DFT results

Formula	Case	Method	Remark	Result
AlMe2(OiPr) adsorbed on fluorinated monoclinic HfO2(-111), with 18.3 F per nm²	coverage 0.76 per nm², intact	ωB97M-V//r2SCAN+rVV10	not checked against measurements; counts from the monomer, though the vapour can be largely dimers; the surface is metastable, as it has a lower form; a bond of the surface opens	adsorption energy E_ads (negative = exothermic) -2.15 eV
dissociation of adsorbed C2H6 into 2 adsorbed CH3 on Ru(10-15)	-	harmonic transition-state theory on RPBE//rev-vdW-DF2	the reactant is unbound in this method, so this means little	log10 of the forward rate constant in s⁻¹ at 200 °C -3.9; log10 of the forward rate constant in s⁻¹ at 300 °C -1.0; log10 of the forward rate constant in s⁻¹ at 400 °C 1.1
gas-phase reaction Hf(NiPr2)(OMe)3 → Hf(OMe)3 + NiPr2	-	CCSD(T)//PBE0-D3(BJ)	not checked against measurements	bond dissociation energy at 298 K (as an enthalpy) 381.2 kJ/mol
non-polar orthorhombic (Pbcn) HfO2 with Sc on 12.5% of the cation sites and compensating vacancies on 3.12% of the O sites	stress-free, one quasi-random Hf28Sc4O62 cell	r2SCAN	not checked against measurements	energy difference from the polar Pca2_1 phase, E − E(Pca2_1) 45.6 meV per formula unit